When the reactant complex of the gas-phase abstraction RhCl3 + GeH3 → RhCl2 + GeH3Cl (doublet) is calculated with PBE0-D3(BJ)//ωB97X-D3(BJ) (remark: not checked against measurements; a ground state's spin is unsure), the enthalpy at 298 K relative to the separated reactants is -251.7 kJ/mol.
We ran ωB97M-V//ωB97X-D3(BJ) on the reactant complex of the gas-phase oxidative addition Rh(Me-amd)(CO)2 + SiH2Cl2 → Rh(Me-amd)(SiH2Cl)Cl(CO)2 (singlet; Me-amd: N,N'-dimethylacetamidinate) (remark: not checked against measurements) and found that its enthalpy at 298 K relative to the separated reactants is -29.7 kJ/mol.
When the reactant complex of the gas-phase abstraction Pt(CH3)3Cp + CH3 → Pt(CH2)(CH3)2Cp + CH4 (calculated as a doublet) is calculated with r2SCAN-D4//ωB97X-D3(BJ) (remark: not checked against measurements), the enthalpy at 298 K relative to the separated reactants is -1.8 kJ/mol.
We ran r2SCAN-D4//ωB97X-D3(BJ) on an intermediate of the gas-phase ligand exchange Ru(CH2CHCH2)2(cod) + AlCl3 → Ru(CH2CHCH2)(cod)Cl + Al(CH2CHCH2)Cl2 (singlet, with both the old and the new bonds; cod: 1,5-cyclooctadiene) (remark: not checked against measurements) and found that its enthalpy at 298 K relative to the separated reactants is -47.1 kJ/mol.
We ran PBE0-D3(BJ)//ωB97X-D3(BJ) on the reactant complex of the gas-phase oxidative addition Ir(Me-amd)(CO) + H₂O → IrH(Me-amd)(OH)(CO) (singlet; Me-amd: N,N'-dimethylacetamidinate) (remark: not checked against measurements) and found that its enthalpy at 298 K relative to the separated reactants is -100.5 kJ/mol.
When the reactant complex of the gas-phase protolysis Ru(acac)2(CO)2 + HCl → Ru(acac)Cl(CO)2 + Hacac (singlet; Hacac: acetylacetone (enol), acac: acetylacetonate) is calculated with ωB97M-V//ωB97X-D3(BJ) (remark: not checked against measurements), the enthalpy at 298 K relative to the separated reactants is -32.7 kJ/mol.
We ran PW6B95-D3(BJ)//ωB97X-D3(BJ) on the gas-phase ScBr₃···SiCl(CH₃)₃ adduct formed prior to ligand exchange to ScBr₂Cl and SiBr(CH₃)₃ (singlet spin state) (remark: not checked against measurements) and found that its enthalpy at 298 K relative to the separated reactants is -98.1 kJ/mol.
We ran PW6B95-D3(BJ)//ωB97X-D3(BJ) on the initial complex formed between Nb(NH₂)Cl₄ and NH₃ in the gas phase before protolytic cleavage to Nb(NH₂)₂Cl₃ and HCl (singlet spin state) (remark: not checked against measurements) and found that its enthalpy at 298 K relative to the separated reactants is -81.7 kJ/mol.
We ran ωB97M-V//ωB97X-D3(BJ) on the reactant complex of the gas-phase protolysis WH2Cp2 + CH3CH2OH → WH2(CH3CH2O)Cp + CpH (singlet spin state) (remark: not checked against measurements) and found that its enthalpy at 298 K relative to the separated reactants is -31.5 kJ/mol.
We ran PW6B95-D3(BJ)//ωB97X-D3(BJ) on the gas-phase CuCl···GeH₄ adduct formed prior to ligand exchange to CuH and GeH₃Cl (singlet spin state) (remark: not checked against measurements) and found that its enthalpy at 298 K relative to the separated reactants is -88.2 kJ/mol.
When the entrance-channel complex for gas-phase formation of Re(SiH₂Cl)Cl₄ from ReCl₅ and SiH₂ by insertion (spin triplet) is calculated with ωB97M-V//ωB97X-D3(BJ) (remark: not checked against measurements; strong spin-orbit coupling is left out), the enthalpy at 298 K relative to the separated reactants is -125.5 kJ/mol.
When the reactant complex of the gas-phase protolysis Ta(CH3O)5 + HCl → Ta(CH3O)4Cl + CH3OH (singlet) is calculated with PW6B95-D3(BJ)//ωB97X-D3(BJ) (remark: not checked against measurements), the enthalpy at 298 K relative to the separated reactants is -27.3 kJ/mol.
We ran ωB97M-V//ωB97X-D3(BJ) on the product complex (PC) of the gas-phase ligand-exchange reaction GaF₃ + Al(N(CH₃)₂)3 ⟶ Ga(N(CH₃)₂)F₂ + Al(N(CH₃)₂)2F (singlet spin state) (remark: not checked against measurements) and found that its enthalpy at 298 K relative to the separated reactants is -341.3 kJ/mol.
We ran ωB97M-V//ωB97X-D3(BJ) on the gas-phase Nb(C₂H₅)F₄···Zn(C₂H₅)₂ adduct formed prior to ligand exchange to Nb(C₂H₅)₂F₃ and Zn(C₂H₅)F (singlet spin state) (remark: not checked against measurements) and found that its enthalpy at 298 K relative to the separated reactants is -22.3 kJ/mol.
We ran ωB97M-V//ωB97X-D3(BJ) on the reactant complex of the gas-phase insertion TiI4 + GeH2 → Ti(GeH2I)I3 (singlet) (remark: not checked against measurements) and found that its enthalpy at 298 K relative to the separated reactants is -81.1 kJ/mol.
When an intermediate of the gas-phase ligand exchange Ti(CH3)3I + Al(CH3)3 → Ti(CH3)4 + Al(CH3)2I (singlet, with both the old and the new bonds, off the path) is calculated with PW6B95-D3(BJ)//ωB97X-D3(BJ) (remark: not checked against measurements), the enthalpy at 298 K relative to the separated reactants is -39.5 kJ/mol.